{"formula": "bare RuAl (110) substrate", "case": "Mo atom (in Cl4Mo; bonded to 4 Cl, and to 2 Ru and Al of the surface) of reacted MoCl5 (split into Cl4Mo (on Al and Ru) and Cl (on Al and Ru)), coverage 1.00 per nm²", "xc": "r²SCAN+rVV10", "remark": "other products may be lower", "minimum bond distance r_min(Mo–Cl) [angstrom]": 2.41, "largest bonded Mo–Cl distance [angstrom]": 2.53, "d_min(Mo_ads–Ru_surf) [angstrom]": 2.21, "longest adsorbate–surface Mo–Ru bond [angstrom]": 3.15, "d(Mo–Al_surf) [angstrom]": 3.13, "vertical distance above the highest heavy atom of the adsorbate-free surface [angstrom]": 2.0}
{"formula": "uncovered (110) face of molybdenum", "case": "Mo atom (in Cl4Mo; bonded to 4 Cl, and to 3 Mo of the surface) of the adsorbed product of the step MoCl5 → MoCl4* + Cl*, coverage 0.89 per nm²", "xc": "r²SCAN+rVV10", "remark": "the product may have lower forms", "minimum bond distance r_min(Mo–Cl) [angstrom]": 2.43, "largest bonded Mo–Cl distance [angstrom]": 2.61, "shortest bond length Mo-Mo (to the surface) [Å]": 2.45, "longest bond length Mo-Mo (to the surface) [Å]": 3.21, "vertical distance above the highest heavy atom of the adsorbate-free surface [angstrom]": 2.0}
{"formula": "uncovered (0001) face of cobalt", "case": "Mo atom (in Cl4Mo; bonded to 4 Cl, and to 5 Co of the surface) of reacted MoCl5 (split into Cl4Mo (on Co) and Cl (on Co)), coverage 1.19 per nm²", "xc": "r²SCAN+rVV10", "remark": "other products may be lower", "minimum bond distance r_min(Mo–Cl) [angstrom]": 2.41, "largest bonded Mo–Cl distance [angstrom]": 2.51, "d_min(Mo_ads–Co_surf) [angstrom]": 2.20, "longest adsorbate–surface Mo–Co bond [angstrom]": 3.08, "vertical distance above the highest heavy atom of the adsorbate-free surface [angstrom]": 2.0}